At the HSE06 hybrid DFT level, a Na dopant on a Ca site (Na(Ca)) in orthorhombic CaAgTaS4 (#63) (site fraction 1/4) (remark: doubtful: it includes the strain energy of another functional's geometry) shows a substitution energy E_sub of 3.62 eV. According to vdW-DF-C09, a neutral Se vacancy (4-fold site) in SnZnSe2 (Pmmn) (32-atom cell) has a theoretical HOMO-LUMO gap of 0.059 eV. According to HISS, a Ni dopant on a Co site (Ni(Co)) in orthorhombic Mn2CoAl2B2 (#65) (site fraction 1/5) has a N(E) within ~0.4 eV of EF of 0.203 states/eV per atom, an electron spin polarization in an energy window around EF of -21.16 %, a net spin magnetisation per cell of 13.64 Bohr magnetons and a maximum local spin moment of 1.219 Bohr magnetons. According to r2SCAN meta-GGA, a Fe dopant on a Zn site (Fe(Zn)) in wurtzite ZnSe (#186) (with 12.5% iron) has a net spin magnetisation per cell of 4 Bohr magnetons and a maximum local spin moment of 3.450 Bohr magnetons. At the HSE06 hybrid DFT level, monoclinic ordered RbAlSe0.5S1.5 (#6) shows a theoretical E_gap of 4.02 eV. At the r2SCAN meta-GGA level, a sheet of Ta2CrS5Se (Cm) (1 layer) shows a theoretical E_gap of 0.00 eV. At the DFT (PBEsol) level, a (1 1 0)-oriented surface of orthorhombic GaAl2P3 (#20) (thickness t = 5.2 Å) shows an E_vac − E_VBM of 5.81 eV. According to WC, a N dopant on a P site (N(P)) in NiAs-type AlP (site fraction 1/24) (remark: doubtful: it includes the strain energy of another functional's geometry) has a substitution energy E_sub of -0.24 eV. At the TM level, a (0 0 1)-oriented surface of orthorhombic ScAu3 (#59) (thickness t = 5.0 Å) shows a surface energy σ of 1.27 J m⁻². At the MACE-MPA-0 (machine-learned potential) level, a neutral Ca vacancy (V(Ca)) (next to 2 Au and 14 Zn) in monoclinic Ca3Au2Zn9 (#12) (supercell size: 28 atoms, reference: pure elements) shows a formation enthalpy of 2.39 eV. At the DFT (PBEsol) level, rhombohedral Ni2Se3 (#148) shows an atomic volume of 16.6 Å³/atom. According to r2SCAN meta-GGA, tetragonal Ti2RuRhCo2Al2 (#115) has a net magnetic moment μ of 0.12 μ_B/atom. At the BLYP level, Sr6S5Se (C2/m) (remark: doubtful: it includes the strain energy of another functional's geometry) shows a ΔHf of -2.24 eV/atom. According to r2SCAN+SOC, a freestanding sheet of HfZrNbS6 has a N(E) within ~0.4 eV of EF of 0.474 states/eV per atom. According to r2SCAN meta-GGA, monoclinic Pb4Cd3TeS2Se4 (#8) has an atomic volume of 27.4 Å³/atom. According to DFT (PBEsol), monoclinic Zr6CN4O (#5) has an atomic volume of 12.0 Å³/atom. According to DD-r2SCANH, orthorhombic ZrGeSiN4 (#24) has a theoretical largest gap near EF of 4.088 eV and a theoretical HOMO-LUMO gap of 4.088 eV. According to PBEsol+DMFT, a (0 1 0)-oriented surface of monoclinic MnTiVS4 (#8) (thickness t = 6.5 Å) has a largest paramagnetic-state d-shell local moment at long times of 3.491 Bohr magnetons and an instantaneous d-shell moment (maximum over sites) of 3.675 Bohr magnetons. At the BEEF-vdW level, I substituting for Br (next to 3 Mn) in a sheet of PbMn2Br6 (1 in 18) shows an E_vac − E_VBM of 6.46 eV. According to PET-OMat-S (machine-learned potential), a (10-10)-oriented surface of hexagonal Y3MnAl3Ge2 (#189) (thickness t = 17.9 Å) (remark: not the ground state) has a surface energy σ of 1.17 J m⁻². According to MACE-MPA-0 (machine-learned potential), tetragonal AuCu2SiS4 (#121) has an atomic volume of 19.0 Å³/atom. According to GAM, monoclinic ordered In0.4Al0.6As0.4Sb0.6 (#8) has a theoretical largest gap near EF of 0.327 eV and a theoretical HOMO-LUMO gap of 0.327 eV. According to DFT-LDA, the (10-10) surface of Ru2Ir2CuAl3 (R-3m) (6.1 Å film) has a N(E) within ~0.2 eV of EF of 1.014 states/eV per atom. At the DFT (PBEsol) level, Gd2S3-type Sc2O3 shows a bulk modulus of 186 GPa. Experimentally, Sc2O3 (Ia-3) has a bulk modulus of 154 GPa. At the BEEF-vdW level, a (11-20)-oriented surface of rhombohedral TiHf2NbC4 (#160) (thickness t = 8.0 Å) shows a work function Φ of 3.92 eV. According to DFT-LDA, trigonal MgZrSb2 (#164) has a N(E) within ~0.4 eV of EF of 0.357 states/eV per atom. At the vdW-DF-C09 level, monoclinic BaPb3O4 (#6) (remark: doubtful: it includes the strain energy of another functional's geometry) shows a ΔE_mix vs. Pbcm PbO and Pbcm BaO of -38.03 meV/atom. At the PET-OMat-S+D3(BJ) (machine-learned potential) level, cubic Rb3RhH6 (#225) shows a frequency of the lowest Γ-point optical mode (negative values denote imaginary frequencies) of 78.65 1/cm. According to N12-SX, monoclinic WMo2Se4Te2 (#8) has a theoretical E_gap of 1.33 eV. According to TPSS, A15 Cr3Rh (#223) has a N(E) within ~0.4 eV of EF of 1.451 states/eV per atom. At the r2SCAN meta-GGA level, a Se dopant on a P site (Se(P)) (site 1 of 4) in rhombohedral ordered In0.75Ga0.25P0.5As0.5 (#160) (site fraction 1/12) shows a lattice parameter a of 4.189 Å, a lattice parameter c of 82.09 Å, an avg. dopant–NN distance (4 neighbors) of 2.732 Å and a ΔV/V (per-atom volumes) of 1.231 %. According to SOGGA, a (1 0 0)-oriented surface of tetragonal Pt2CuZn (#139) (thickness t = 4.0 Å) has a N(E) within ~0.2 eV of EF of 0.662 states/eV per atom.